Computed values

Q: What does HISS give for Pb3O4 (space group Pbam)?
A: The calculated minimum vertical band gap is 3.102 eV and the hole conductivity effective mass (directional harmonic mean) is 0.640 m_0.

Task: estimate the HSE06@PBE result for the rubidium platinum sulfide Rb$_{2}$Pt$_{3}$S$_{4}$ (space group Fmmm) (-3% biaxial strain in (001), no Poisson relaxation).
Answer: calculated bandgap energy 2.3 eV

Q: What does optPBE-vdW give for V$_{11}$Mn intermetallic (space group Immm)?
A: The DOS within ~0.4 eV of E$_{F}$ is 1.499 states/eV per atom.

Task: estimate the PBEsol result for ZrPd4Au4 (space group I4/mmm).
Answer: DOS within ~0.2 eV of E$_{F}$ 0.268 states/eV per atom